When Tc₂Mg₅N₈ (space group Pm) (compare: mixture) is calculated with PBEsol against the same mixture relaxed again, the energy in PBEsol above the mixture of its competing phases is 70 meV per atom.